Formula & Space group & Case & Theory & Remark & Result \\
\hline
ordered Ga0.75Al0.25N & Pm, no. 6 & - & DFT (PBEsol) & - & lattice parameter a 5.145 angstrom; b 3.166 angstrom; c 5.481 angstrom \\
ordered Mg0.5Zn0.5Se & P6_3mc, no. 186 & - & rVV10 & - & reciprocal of the direction-averaged inverse hole effective mass 0.309 m₀ \\
NaNCO(11-20) & R3m, no. 160 & 6.9 Å film & DFT (r2SCAN) & - & ionization potential (IP) 6.51 eV \\
GaAlAsSb & P3m1 & (11-20) surface, 8.3 Å film & HSE06@PBE & - & ionization potential (IP) 5.28 eV \\
L10 PdNi(110) & - & 11.3 Å film & RPBE & - & WF 4.74 eV \\
FeGaCl6 & R3, no. 146 & two-dimensional structure, 1 layer & rev-vdW-DF2 & doubtful: the cells may be in different spin or electronic states, so their differences needn't come from the stated change & heat of formation -0.97 eV/atom \\
Janus SnSSe & - & two-dimensional structure, 1 layer & DFT (LDA) & doubtful & ionization potential (IP) 6.54 eV \\
ordered Hf0.5Zr0.5Si & Pmc2_1, no. 26 & - & PET-MAD-S 1.6 (machine-learned potential) & - & polycrystalline shear modulus in the Voigt-Reuss-Hill approximation 89.84 GPa; Young's modulus (Voigt–Reuss–Hill average) 220.2 GPa \\
ScAl5N6(010) & C2/m, no. 12 & 8.8 Å film & DFT (PBEsol) & - & electron affinity χ 3.97 eV \\
ordered PdSi0.5Ge0.5 & Pmc2_1, no. 26 & - & DFT (PBEsol) & - & density ρ 8.569 g/cc; average nearest-neighbour interatomic distance 2.452 angstrom; lattice parameter a 3.518 angstrom; b 6.146 angstrom; c 5.621 angstrom; mean nearest-neighbour (NN) distance of silicon for a coordination number of 8 2.610 angstrom \\
MgCr2O4 & I41/amd & Li substituting for Mg, 1 in 4 & TPSS & doubtful & net spin magnetic moment per cell 0.000 μB; highest spin magnetic moment among all atomic sites 2.659 μB \\
α-quartz SiO2 & P3121 & Ga substituting for Si, 1 in 9 & PBE+D4 & doubtful: it includes the strain energy of another functional's geometry & substitutional energy 5.43 eV \\
TiSiC2(11-20) & P6_3mc, no. 186 & 6.3 Å film & DFT (PBE) & doubtful: it includes the strain energy of another functional's geometry & surface energy per unit area 1.86 J m⁻² \\
HfCoNiSi2 & P4/nmm, no. 129 & - & DFT (LDA) & doubtful: it includes the strain energy of another functional's geometry & heat of formation -0.84 eV/atom \\
L12 PdAu3 & Pm-3m & neutral C interstitial, 32-atom cell, Pd-rich & DFT (r2SCAN) & doubtful: it includes the strain energy of another functional's geometry & defect formation energy 2.78 eV \\
Sn4PbGe3Se8 & - & sheet & DFT (PBE) & doubtful & electron affinity χ 3.42 eV \\
InAl4P5 & R3m & (11-20) surface, 5.9 Å film & PBE+D3(BJ) & - & computed E_g 0.47 eV \\
In2AlP3(010) & Cc, no. 9 & 10.5 Å film & r2SCAN+D3(BJ) & - & computed E_g 1.87 eV \\
calcium diantimonide & Cmcm, no. 63 & neutral missing Ca atom (V_Ca), 30-atom cell, Ca-rich & SevenNet-l3i5 (machine-learned potential) & - & defect formation energy 2.57 eV \\
Ti3NbN4(110) & P4/mmm, no. 123 & 4.3 Å film & DFT (PBE) & - & WF 2.82 eV \\
SrAgAs & P6_3/mmc, no. 194 & substitutional Cd impurity at the Ag site (Cd_Ag), 25% Cd & DFT (r2SCAN) & - & computed highest occupied to lowest unoccupied eigenvalue gap 0.000 eV \\
In2Ga5AlSe8 & P3m1 & - & r2SCAN+D4 & - & computed largest energy gap near the Fermi level 1.109 eV; computed highest occupied to lowest unoccupied eigenvalue gap 1.109 eV \\
ZrWTe8(110) & P422, no. 89 & 13.7 Å film & DFT (PBEsol) & - & DOS near E_F (about ±0.2 eV) 0.355 states/eV per atom \\
dicesium trisulfide(100) & Cmc2_1, no. 36 & 15.1 Å film & DFT (PBEsol) & - & electron affinity χ 2.87 eV \\